HSE06 predicts that CsLiSi2 (Fd-3m) has a theoretical E_gap of 1.17 eV.
r²SCAN gives ScMoO3 (P-1) a theoretical E_gap of 1.43 eV.
DD-RSH-CAM with spin-orbit coupling gives Rb2GeF6 (rubidium hexafluorogermanate) (P4/mmm) a theoretical E_gap of 7.28 eV.
r²SCAN gives Pr2Co2Al (C2/c) (remark: 4f levels left out) a theoretical E_gap of 0.00 eV.
DD-RSH-CAM with spin-orbit coupling gives YScAl2O6 (Pmc2_1) a theoretical E_gap of 8.04 eV.
HSE06 gives K3NaAg4(NO3)4F4 (Pm) a theoretical E_gap of 3.35 eV.
HSE06 predicts that Cs4LiInSn3 (P1) has a theoretical E_gap of 0.73 eV.
HSE06 gives CdZnGe2As4 (I-42m) a theoretical E_gap of 0.00 eV.
HSE06+D3 predicts that Bi4Te5 (C2/m) has a theoretical E_gap of 0.00 eV.
HSE06 predicts that VMoO5F (P1) has a theoretical E_gap of 2.47 eV.
HSE06 gives Y2Zr2O2N2I3F (P-3m1) a theoretical E_gap of 1.63 eV.
r²SCAN gives fergusonite lutetium orthoniobate a theoretical E_gap of 4.09 eV.
HSE06+D3 gives HfMoO5 (P2_1/c) a theoretical E_gap of 3.99 eV.
r²SCAN+rVV10 gives LaYNiS5 (P-1) a theoretical E_gap of 0.00 eV.
r²SCAN+rVV10 predicts that MgV2Se4 (P2_1/m) has a theoretical E_gap of 0.00 eV.
r²SCAN predicts that Nb2V4O9 (P-3c1) has a theoretical E_gap of 0.57 eV.